DFT results

Crystal, Space group, Method, Result
LaOsGe3, I4mm, r²SCAN, mean La Bader volume 21.6 Å3; mean Os Bader volume 22.7 Å3; mean Ge Bader volume 18.9 Å3
MgPdGa2, Cmcm, r²SCAN, magnitude of the Pd quadrupole coupling constant 50.1 MHz; highest-frequency Pd NQR line 15.0 MHz; principal component of the electric field gradient at the gallium site 3.31 ×10²¹ V/m²; gallium electric field gradient (EFG) asymmetry parameter 0.42; magnitude of the Ga quadrupole coupling constant 13.7 MHz; highest-frequency Ga NQR line 7.05 MHz